Simulation summary

Calculations on the TiNI2 + H → TiNI + HI reaction with all species adsorbed on N/Ti-terminated TiN(100) with harmonic transition-state theory on optB88-vdW//rev-vdW-DF2 (remark: the same calculation in rev-vdW-DF2 missed its lab check on barriers; only an estimate, as no saddle converged) yield a log10(kf/s⁻¹) at 200 °C, per site at unit coverages of -10.7, a log10(kf/s⁻¹) at 300 °C, per site at unit coverages of -6.2 and a log10(kf/s⁻¹) at 400 °C, per site at unit coverages of -3.1.
With harmonic transition-state theory on r2SCAN+rVV10//rev-vdW-DF2, we obtain for the reaction Ni(iPr-amd)* + H* → Ni* + HiPr-amd* on Ni-terminated δ-Ni2Si(100) (axes b < a < c) (HiPr-amd: N,N'-diisopropylacetamidine, iPr-amd: N,N'-diisopropylacetamidinate) (remark: the same calculation in rev-vdW-DF2 missed its lab check on barriers; the saddle is only one stage's, and another may be higher; DFT didn't follow the whole path) a log10(kf/s⁻¹) at 200 °C, per site at unit coverages of 2.0, a log10(kf/s⁻¹) at 300 °C, per site at unit coverages of 4.1, a log10(kf/s⁻¹) at 400 °C, per site at unit coverages of 5.5 and a log10 of the site-normalized backward rate constant in s⁻¹ at unit coverages, 300 °C of 6.9.
Calculations on CH3OH* + O* → CH3O* + OH* on Mo(110) with harmonic transition-state theory on RPBE//rev-vdW-DF2 (remark: a lower minimum lies just before the saddle) yield a log10(kf/s⁻¹) at 200 °C, per site at unit coverages of 9.0, a log10(kf/s⁻¹) at 300 °C, per site at unit coverages of 9.5 and a log10(kf/s⁻¹) at 400 °C, per site at unit coverages of 9.9.
Calculations on the loss of one H atom from adsorbed CNH to the Ru(10-15) surface, leaving CN* and H* with harmonic transition-state theory on r2SCAN+rVV10//rev-vdW-DF2 (remark: the same calculation in rev-vdW-DF2 missed its lab check on barriers) yield a log10 of the forward rate constant in s⁻¹ at 200 °C of 2.6, a log10 of the forward rate constant in s⁻¹ at 300 °C of 4.5, a log10 of the forward rate constant in s⁻¹ at 400 °C of 5.8 and a log10 of the site-normalized backward rate constant in s⁻¹ at unit coverages, 300 °C of 0.7.
Calculations on cyclo[CCHCHCHCH]* to cyclo[CCCHCHCH]* + H* over Al-terminated θ-CuAl2(001) with harmonic transition-state theory on r2SCAN+rVV10//rev-vdW-DF2 (remark: the same calculation in rev-vdW-DF2 missed its lab check on barriers; the surface itself rearranges) yield a log10 of the forward rate constant in s⁻¹ at 200 °C of -1.7, a log10 of the forward rate constant in s⁻¹ at 300 °C of 0.9, a log10 of the forward rate constant in s⁻¹ at 400 °C of 2.8 and a log10 of the site-normalized backward rate constant in s⁻¹ at unit coverages, 300 °C of 4.1.
Calculations on the elementary step SiH3* + * → SiH2* + H* on CoSi2(111) with Si termination with harmonic transition-state theory on RPBE//rev-vdW-DF2 yield a log10 of the forward rate constant in s⁻¹ at 200 °C of 9.5, a log10 of the forward rate constant in s⁻¹ at 300 °C of 10.0, a log10 of the forward rate constant in s⁻¹ at 400 °C of 10.3 and a log10 of the site-normalized backward rate constant in s⁻¹ at unit coverages, 300 °C of 7.9.
Calculations on Si2H6* → 2 SiH3* on Si-precovered Rh(111) (9.9 Si/nm²) (1.01 nm² surface supercell) with harmonic transition-state theory on rev-vdW-DF2 (remark: this method missed its lab check on clean surfaces' barriers) yield a log10 of the forward rate constant in s⁻¹ at 200 °C of 6.1, a log10 of the forward rate constant in s⁻¹ at 300 °C of 7.0, a log10 of the forward rate constant in s⁻¹ at 400 °C of 7.6, a log10 of the site-normalized backward rate constant in s⁻¹ at unit coverages, 300 °C of -3.6 and a log10 of the reaction probability per incident gas molecule at 300 °C of -5.0.
Calculations on MoOI3* → MoOI2* + I* on the Si-terminated (10-11) surface of hexagonal MoSi2 with harmonic transition-state theory on rev-vdW-DF2 (remark: this method missed its lab check on barriers; the surface itself rearranges) yield a log10 of the forward rate constant in s⁻¹ at 200 °C of 12.2, a log10 of the forward rate constant in s⁻¹ at 300 °C of 12.3, a log10 of the forward rate constant in s⁻¹ at 400 °C of 12.3 and a log10 of the site-normalized backward rate constant in s⁻¹ at unit coverages, 300 °C of 4.9.
Calculations on the reaction SiCl2CH3* → SiClCH3* + Cl* on Co/Si-terminated CoSi(100) with harmonic transition-state theory on r2SCAN+rVV10//rev-vdW-DF2 (remark: the same calculation in rev-vdW-DF2 missed its lab check on barriers; the slab's lower magnetic state isn't used) yield a log10 of the forward rate constant in s⁻¹ at 200 °C of 11.9, a log10 of the forward rate constant in s⁻¹ at 300 °C of 12.1, a log10 of the forward rate constant in s⁻¹ at 400 °C of 12.3 and a log10 of the site-normalized backward rate constant in s⁻¹ at unit coverages, 300 °C of 11.2.
With harmonic transition-state theory on optB88-vdW//rev-vdW-DF2, we obtain for the surface reaction CHNH* → HCN* + H* on the Si-terminated PtSi(011) surface (axes b < a < c) (remark: the same calculation in rev-vdW-DF2 missed its lab check on barriers) a log10 of the forward rate constant in s⁻¹ at 200 °C of 1.6, a log10 of the forward rate constant in s⁻¹ at 300 °C of 3.8, a log10 of the forward rate constant in s⁻¹ at 400 °C of 5.4 and a log10 of the site-normalized backward rate constant in s⁻¹ at unit coverages, 300 °C of 1.7.
Calculations on dissociation of adsorbed cyclo[C(CH2CH3)(SiCl)CHCHCHCH] into cyclo[C(CH2CH3)(Si)CHCHCHCH]* and Cl* on Ni/Si-terminated NiSi(111) with harmonic transition-state theory on rev-vdW-DF2 (remark: this method missed its lab check on barriers; the surface itself rearranges; the barrier may be too low, as DFT didn't follow the whole path) yield a log10 of the forward rate constant in s⁻¹ at 200 °C of 6.5, a log10 of the forward rate constant in s⁻¹ at 300 °C of 7.6, a log10 of the forward rate constant in s⁻¹ at 400 °C of 8.3 and a log10 of the site-normalized backward rate constant in s⁻¹ at unit coverages, 300 °C of 3.2.
With harmonic transition-state theory on r2SCAN+rVV10//rev-vdW-DF2, we obtain for bond cleavage in CH3CH2C* yielding CH3CHC* + H* on ε-TaN(10-11) terminated by N atoms (remark: the same calculation in rev-vdW-DF2 missed its lab check on barriers; the barrier may be too low, as DFT didn't follow the whole path) a log10 of the forward rate constant in s⁻¹ at 200 °C of 7.7, a log10 of the forward rate constant in s⁻¹ at 300 °C of 8.6, a log10 of the forward rate constant in s⁻¹ at 400 °C of 9.3 and a log10 of the site-normalized backward rate constant in s⁻¹ at unit coverages, 300 °C of 4.1.